{"formula": "O vacancy with added N near the amorphous SiO2/amorphous InGaZnO4 interface (model 2)", "case": "0.5 Å into the amorphous SiO2 from interface 2", "xc": "HISS", "remark": "one site in one model; a metastable level in HSE06; includes a wider rearrangement of the stack; the same calculation in HSE06 missed its lab check", "trap energy E_T − E_V for the +2/+1 transition, with respect to the a-InGaZnO4 valence band [eV]": 2.88}